Li12Ta3BiO16 (space group R3m) was studied in MACE-MPA-0 (machine-learned potential), where its G_Hill equals 58.05 GPa, its Young's modulus (Voigt–Reuss–Hill average) equals 144.8 GPa, its frequency of the highest optical mode at Γ in the computed cell equals 798.3 cm^-1, its excess enthalpy over a mechanical mixture of I-43m Li3BiO4 and I-43m Li3TaO4 equals -15.56 meV per atom, its Poisson's ratio (Voigt–Reuss–Hill average) equals 0.247 and its longitudinal sound speed in the polycrystalline material equals 5.530 km s⁻¹. A neutral W vacancy (site 1 of 4) in TaW4MoN6 (space group P3m1) (48-atom cell) was studied in OFR2, where its DOS within ~0.4 eV of E_F equals 0.564 states/eV per atom. Within optB88-vdW, SnTe (space group Fmmm) is found to have a calculated E_gap of 0.00 eV. As measured, SnTe (phase not stated) has a band gap of 0.3 eV (8e+20 carriers per cm³, 4.2 K, p-type, tunnelling). BaPb2PdO4 (space group I4/mmm) was studied in PBEsol, where its enthalpy of formation equals -1.14 eV/atom. Within HSE06, a (100) film of YIn6 (about 10 Å thick, with Zn for the outermost In) is found to have a DOS within ~0.2 eV of E_F of 0.564 states/eV per atom. Y2ZnIn (1 1 0) (space group Fm-3m) (12.8 Å film) was studied in PBEsol, where its surface formation energy equals 1.14 J/m². Within PBEsol, Nb4GeSe8 (space group F-43m) is found to have an average volume per atom of 21.6 A^3/atom. Ta2W2VC5 (1 1 0) (space group I4/mmm) (6.5 Å film) was studied in HSE06, where its DOS within ~0.2 eV of E_F equals 0.378 states/eV per atom.